Computed values

ωB97M-V//ωB97X-D3(BJ) predicts that gaseous Mo(C2H4) (name: (ethylene)molybdenum) (remark: not checked against measurements; a ground state's spin is unsure; spin-contaminated) has an AEA of 0.55 eV and a vertical photodetachment energy of the anion of 0.54 eV.
CCSD(T)//ωB97X-D3(BJ) gives gaseous AlH2(NHMe) (name: dihydrido(methylamido)aluminium) (remark: not checked against measurements; the ion is at best metastable) an AEA of -0.14 eV and a vertical photodetachment energy of the anion of 0.49 eV.
ωB97M-V//ωB97X-D3(BJ) gives gaseous MoO2Cl (name: chlorodioxomolybdenum) (remark: not checked against measurements; a ground state's spin is unsure) an AEA of 2.57 eV and a vertical photodetachment energy of the anion of 2.95 eV.
r²SCAN-D4//ωB97X-D3(BJ) predicts that gaseous AlMe2(OEt) (name: ethoxodimethylaluminium) (remark: not checked against measurements; the ion is at best metastable) has an AEA of 0.08 eV and a vertical photodetachment energy of the anion of 0.84 eV.
r²SCAN-D4//ωB97X-D3(BJ) predicts that gaseous SiCl(OH)3 (name: chlorotrihydroxysilane) (remark: not checked against measurements; the ion is at best metastable) has an adiabatic electron affinity (anion is a weakly bound complex of fragments) of -0.07 eV and a VDE (fragmented anion, loosely held together) of 3.91 eV.
CCSD(T)//ωB97X-D3(BJ) gives gaseous TiCpMe (name: (cyclopentadienyl)(methyl)titanium) (remark: not checked against measurements; a ground state's spin is unsure; more diffuse functions might bind the anion more) an AEA of 0.25 eV and a vertical photodetachment energy of the anion of 0.24 eV.
CCSD(T)//ωB97X-D3(BJ) predicts that gaseous SiMe2(nBu) (name: butyldimethylsilicon) has an AEA of 1.01 eV.
r²SCAN-D4//ωB97X-D3(BJ) gives gaseous TiEtCl (name: chloro(ethyl)titanium) (remark: not checked against measurements; a ground state's spin is unsure) an EA (adiabatic, to the rearranged anion) of 0.72 eV and a vertical detachment energy of the isomerized anion of 1.03 eV.
r²SCAN-D4//ωB97X-D3(BJ) gives gaseous Se2 (name: diselenium) (remark: this method's mean absolute error is over its lab check's limit) an AEA of 1.83 eV.
r²SCAN-D4//ωB97X-D3(BJ) gives gaseous InMe(NH3) (name: ammine(methyl)indium) (remark: not checked against measurements; the ion is at best metastable; a dipole-bound anion wouldn't show in this basis) an adiabatic electron affinity (anion is a weakly bound complex of fragments) of 0.10 eV.
B2GP-PLYP-D3(BJ)//ωB97X-D3(BJ) gives gaseous Cu(nacnac)(CO) (name: carbonyl(N,N'-dimethyl-2,4-pentanediiminato)copper) (remark: not checked against measurements; more diffuse functions might bind the anion more; the ion is at best metastable) an AEA of -0.50 eV and a vertical photodetachment energy of the anion of -0.24 eV.
r²SCAN-D4//ωB97X-D3(BJ) gives gaseous nBu (name: butyl radical) (remark: this method's mean absolute error is over its lab check's limit; the ion is at best metastable) an AEA of -0.19 eV.
PBE0-D3(BJ)//ωB97X-D3(BJ) predicts that gaseous Zr(OMe)4 (name: tetramethoxozirconium) (remark: not checked against measurements; the ion is at best metastable) has an AEA of -0.50 eV and a vertical photodetachment energy of the anion of 1.03 eV.
B2GP-PLYP-D3(BJ)//ωB97X-D3(BJ) gives gaseous SiMe(CF3) (name: methyl(trifluoromethyl)silicon) an AEA of 1.35 eV.
ωB97M-V//ωB97X-D3(BJ) gives gaseous SiH3Br (name: bromosilane) (remark: not checked against measurements; the ion is at best metastable) an AEA of -0.04 eV and a vertical photodetachment energy of the anion of 1.98 eV.
r²SCAN-D4//ωB97X-D3(BJ) gives gaseous Mn(EtCp)2 (name: bis(ethylcyclopentadienyl)manganese) (remark: not checked against measurements; the double hybrid and the other functionals disagree; a ground state's spin is unsure) an AEA of 0.75 eV.
B2GP-PLYP-D3(BJ)//ωB97X-D3(BJ) predicts that gaseous Ir(N2) (name: (dinitrogen)iridium) (remark: not checked against measurements; includes a large, rough spin-orbit shift; a ground state's spin is unsure) has an AEA of 1.46 eV and a vertical photodetachment energy of the anion of 1.42 eV.
ωB97M-V//ωB97X-D3(BJ) gives gaseous AsCl(NHMe) (name: chloro(methylamido)arsenic) (remark: not checked against measurements) an AEA of 1.40 eV.
PBE0-D3(BJ)//ωB97X-D3(BJ) predicts that gaseous AsH2(SiH3) (name: (silyl)arsine) (remark: not checked against measurements; the ion is at best metastable) has an AEA of -0.31 eV and a vertical photodetachment energy of the anion of 0.84 eV.
r²SCAN-D4//ωB97X-D3(BJ) predicts that gaseous SiH3(SMe) (name: (methanethiolato)silane) (remark: not checked against measurements; the ion is at best metastable) has an adiabatic electron affinity (anion is a weakly bound complex of fragments) of 0.12 eV and a VDE (fragmented anion, loosely held together) of 3.18 eV.
B2GP-PLYP-D3(BJ)//ωB97X-D3(BJ) gives gaseous SiH(NH2) (name: amidohydridosilicon) (remark: not checked against measurements; more diffuse functions might bind the anion more; the ion is at best metastable) an AEA of -0.11 eV and a vertical photodetachment energy of the anion of 0.11 eV.
ωB97M-V//ωB97X-D3(BJ) predicts that gaseous SiH3(OCH2CF3) (name: (2,2,2-trifluoroethoxy)silane) (remark: not checked against measurements; the ion is at best metastable) has an AEA of -0.70 eV and a vertical photodetachment energy of the anion of 1.11 eV.
ωB97M-V//ωB97X-D3(BJ) predicts that gaseous PGMEA (name: 1-methoxy-2-propyl acetate) (remark: not checked against measurements; the ion is at best metastable) has an adiabatic electron affinity (anion is a weakly bound complex of fragments) of -0.19 eV.
ωB97M-V//ωB97X-D3(BJ) predicts that gaseous ScCl(OMe) (name: chloro(methoxo)scandium) (remark: not checked against measurements) has an AEA of 1.01 eV.
ωB97M-V//ωB97X-D3(BJ) gives gaseous C2F5CH=CH2 (name: 3,3,4,4,4-pentafluoro-1-butene) (remark: not checked against measurements; the ion is at best metastable; a dipole-bound anion wouldn't show in this basis) an adiabatic electron affinity EA_ad (pronounced bond stretching in the anion) of -0.18 eV.
ωB97M-V//ωB97X-D3(BJ) predicts that gaseous CF3CH2CHF (remark: not checked against measurements) has an AEA of 0.80 eV.
r²SCAN-D4//ωB97X-D3(BJ) predicts that gaseous AlH2Me (name: dihydrido(methyl)aluminium) (remark: not checked against measurements) has an AEA of 0.34 eV and a vertical photodetachment energy of the anion of 0.95 eV.
PBE0-D3(BJ)//ωB97X-D3(BJ) gives gaseous ZnH(tBu) (name: (tert-butyl)hydridozinc) (remark: not checked against measurements; the ion is at best metastable) an AEA of -0.24 eV and a vertical photodetachment energy of the anion of 0.38 eV.
r²SCAN-D4//ωB97X-D3(BJ) gives gaseous Ir(MeCp)(chd) (name: (1,3-cyclohexadiene)(methylcyclopentadienyl)iridium) (remark: not checked against measurements; the ion is at best metastable) an EA (adiabatic, to the rearranged anion) of -0.70 eV and a vertical detachment energy of the isomerized anion of 1.24 eV.
B2GP-PLYP-D3(BJ)//ωB97X-D3(BJ) predicts that gaseous AlMe2(CF3) (name: dimethyl(trifluoromethyl)aluminium) (remark: not checked against measurements) has an AEA of 0.63 eV and a vertical photodetachment energy of the anion of 1.52 eV.
B2GP-PLYP-D3(BJ)//ωB97X-D3(BJ) gives gaseous Zr(MeCp)2Me (name: methylbis(methylcyclopentadienyl)zirconium) (remark: not checked against measurements; a ground state's spin is unsure) an AEA of 0.29 eV and a vertical photodetachment energy of the anion of 0.35 eV.
ωB97M-V//ωB97X-D3(BJ) gives gaseous SbCl2(OH2) (name: aquadichloroantimony) (remark: not checked against measurements; a ground state's spin is unsure) an adiabatic electron affinity (anion is a weakly bound complex of fragments) of 2.08 eV.